{"compound": "amorphous InGaZnO4 cooled from the melt at 270 K/ps", "system": "O atom (bonded to 1 In and 2 Ga; 3.18 Å from the defect) at an O vacancy (charge +2; the missing O was bonded to 1 In, 1 Ga and 1 Zn; nearest metals Zn at 2.0 Å, In at 2.3 Å, Ga at 2.5 Å, Zn at 3.1 Å and In at 3.3 Å)", "method": "LAK on r2SCAN geometries", "remark": "such values missed their lab check; a learned potential made the glass", "quadrupole coupling C_Q of ¹⁷O [MHz]": 3.89}